Within r2SCAN+D4, ordered Ga0.75Al0.25P0.25As0.75 [Pmm2, No. 25] (biaxially strained by +1% in the (001) plane) is found to have a theoretical bandgap of 1.50 eV.
Within GW (G₀W₀@HSE06), Sr3Sc2O5Te [P4/mmm, No. 123] is found to have a theoretical bandgap of 4.02 eV.
Mo2SnN [P63/mmc, No. 194] was studied in PBEsol+DMFT, where its theoretical bandgap equals 0.00 eV.
Within HISS, ordered Mg0.5Zn0.5S0.75Te0.25 [Amm2, No. 38] (under 4 GPa pressure) is found to have a theoretical bandgap of 2.44 eV.